{"formula": "Lu2In3Ga3N8", "sg": "P3m1, trigonal", "case": "on the lattice of Sc2In3Ga3N8", "xc": "DFT (r2SCAN)", "remark": "without LO-TO splitting", "maximum zone-center phonon frequency (no LO-TO splitting) [cm⁻¹]": 737}
{"formula": "K6OTe2", "sg": "Fm-3m", "xc": "GW (G₀W₀@HSE06)", "computed smallest direct gap [eV]": 2.899}
{"formula": "ZrNb3C4", "sg": "Cmmm, orthorhombic", "xc": "DFT (LDA)", "mean density of states in a window of roughly ±0.2 eV centred on EF [states/eV per atom]": 0.361}
{"formula": "Ca4SbTe2Cl", "sg": "I4/mmm, tetragonal", "xc": "DFT (r2SCAN)", "formation enthalpy [eV atom⁻¹]": -1.84}
{"formula": "LaCu4In", "sg": "F-43m, cubic", "xc": "MS-PBEl", "remark": "doubtful: the gap is so narrow that the bands may be crossed or inverted", "computed E_gap [eV]": 0.08}
{"formula": "W3GeO8", "sg": "Immm, orthorhombic", "xc": "DFT-PBEsol", "density ρ [g/cm³]": 9.726, "average distance from each atom to its closest neighbor [angstrom]": 1.927, "lattice parameter a [angstrom]": 5.937, "b-axis lattice constant [angstrom]": 6.433, "unit-cell parameter c [angstrom]": 6.724, "mean bond length at the Ge site for 6-fold coordination [angstrom]": 1.876}
{"formula": "BaHfAs2", "sg": "R-3m, rhombohedral", "xc": "OFR2", "mean density of states in a window of roughly ±0.2 eV centred on EF [states/eV per atom]": 0.154, "average vF [10⁵ m/s]": 5.347}
{"formula": "AgZnVS2O2", "sg": "C2, monoclinic", "xc": "DFT (r2SCAN)", "polycrystalline longitudinal elastic wave velocity vl [km s⁻¹]": 3.450, "aggregate shear-wave velocity VS [km s⁻¹]": 1.895, "Debye temperature from elastic wave velocities [K]": 235.9}
{"formula": "AgCNSe", "sg": "Pnnm, orthorhombic", "case": "on the lattice of AgCNS", "xc": "GW (G₀W₀@HSE06)", "computed E_gap [eV]": 3.71}
{"formula": "GaAlB2P4", "sg": "Amm2, orthorhombic", "case": "-3% biaxial strain in the (001) plane, other dimensions held", "xc": "PET-MAD-S 1.6 (machine-learned potential)", "energy difference ΔE with respect to the unstrained lattice [meV/atom]": 23.59, "direction-averaged in-plane stress σip (positive for tension) [GPa]": -8.630}
{"formula": "Ga5Al3Sb4As4", "sg": "Amm2", "case": "+3% uniaxial strain along [100]", "xc": "DFT-PBEsol", "lowest optical-branch frequency at the BZ center (negative for an imaginary mode) [cm⁻¹]": 48.55}
{"formula": "F (fluorine)", "sg": "C2/m, monoclinic", "case": "at 1.5 GPa", "xc": "r2SCAN+D3(BJ)", "remark": "doubtful", "longest center-to-vertex distance in the F coordination polyhedron [angstrom]": 1.398, "volume change [%]": -12.30}
{"formula": "TiAgAl", "sg": "Immm, orthorhombic", "xc": "SCAN", "remark": "doubtful: it includes the strain energy of another functional's geometry", "formation enthalpy [eV atom⁻¹]": -0.24}
{"formula": "Hg3MgSeTe3", "sg": "Pmm2, orthorhombic", "xc": "evGW0@r2SCAN", "computed smallest direct gap [eV]": 0.484}
{"formula": "Be2Cd3SeS4", "sg": "Cm, monoclinic", "xc": "PET-MAD-S 1.6 (machine-learned potential)", "remark": "without LO-TO splitting", "maximum zone-center phonon frequency (no LO-TO splitting) [cm⁻¹]": 560}
{"formula": "CsCaP", "sg": "P-62m, hexagonal", "xc": "DFT-PBEsol", "computed E_gap [eV]": 0.00}
{"formula": "CdIn2SiO6", "sg": "R3, rhombohedral", "case": "+2.25% biaxial strain in the (0001) plane, other dimensions held", "xc": "EV93", "average high-frequency dielectric constant": 4.482, "zero-frequency electronic refractive index (directional average)": 2.117}
{"formula": "stannite CuZn2InS4", "xc": "hybrid DFT (HSE06)", "volume [Å3/atom]": 20.7}
{"formula": "CuSbTe2 (copper antimony ditelluride)", "sg": "Pnma, orthorhombic", "xc": "PET-OMAD-S (machine-learned potential)", "lowest optical-branch frequency at the BZ center (negative for an imaginary mode) [cm⁻¹]": 16.63, "Tr(κL)/3 at 300 K [W/m·K]": 1.022, "average κL at 300 K (isotopically pure) [W/m·K]": 1.027, "experiment": "CuSbTe2 (phase not stated): thermal conductivity = 1.34 W/(m K)"}
{"formula": "ScBrI2", "sg": "C2/m, monoclinic", "case": "at 3 GPa", "xc": "HSE06+D3", "remark": "without LO-TO splitting", "maximum zone-center phonon frequency (no LO-TO splitting) [cm⁻¹]": 283}
{"formula": "As2OSeS", "sg": "P1, triclinic", "xc": "PET-MAD-S 1.6+D3(BJ) (machine-learned potential)", "remark": "without LO-TO splitting", "maximum zone-center phonon frequency (no LO-TO splitting) [cm⁻¹]": 699}
{"formula": "NaLuBi2O6", "sg": "R3, rhombohedral", "xc": "SevenNet-0 (machine-learned potential)", "formation enthalpy [eV atom⁻¹]": -1.81}
{"formula": "NbAuAl2", "sg": "P4/mmm, tetragonal", "case": "-2% biaxial strain in the (100) plane", "xc": "DFT (r2SCAN)", "lowest optical-branch frequency at the BZ center (negative for an imaginary mode) [cm⁻¹]": 94.01}
{"formula": "Zn2Hg2Se2STe", "sg": "Pm, monoclinic", "xc": "DFT (r2SCAN)", "volume [Å3/atom]": 26.4}